Calculated properties

## wurtzite InN (P63mc), Sb on In's site, charge +2, no free-carrier scattering, 1e20 defects/cm³
PBEsol (partly with r2SCAN force constants) + T-matrix and Boltzmann transport results
remark: the same calculation in r2SCAN missed its lab check on dopants that give free carriers; the defect's scattering is probably a little low; the host's gap nearly or wholly closes in this functional
κ_L (⊥ c, 300 K): 75.6 W/mK
lattice contribution to the thermal conductivity in the c direction at 300 K: 79.6 W/mK

## C (Fd-3m, #227), interstitial arsenic (As_i), q = +1, 2 unpaired spins, without phonon-carrier scattering
HSE06 (partly with r2SCAN force constants) + T-matrix and Boltzmann transport results
remark: the same calculation in r2SCAN missed its lab check on dopants that give free carriers; leaves out scattering by the defect's spin or reorientation; rough, as it's largely extrapolated to long waves; from a small supercell, whose images affect the defect strongly
κ_L at 300 K with 1 × 10²¹ defects/cm³: 116 W/mK

## alpha-Al2O3 (R-3c), P on Al's site, neutral, 1e20 defects/cm³, averaged over directions
PBEsol (partly with r2SCAN force constants) + T-matrix and Boltzmann transport results
remark: the same calculation in r2SCAN missed its lab check
lattice thermal conductivity κ_L at 300 K for a boundary mean free path of 20 nm: 10.7 W/mK
lattice thermal conductivity κ_L at 300 K for a boundary mean free path of 100 nm: 16.7 W/mK
lattice thermal conductivity κ_L at 300 K for a boundary mean free path of 1000 nm: 24.2 W/mK

## wurtzite GaN (P6_3mc, #186), arsenic substituting for gallium (As_Ga), defect charge +2, conc. 1E20 cm-3, w/o free-carrier scattering, directional avg.
HSE06 (partly with r2SCAN force constants) + T-matrix and Boltzmann transport results
remark: the same calculation in r2SCAN missed its lab check on dopants that give free carriers
κ_L (300 K, defect mass perturbation only): 236 W/mK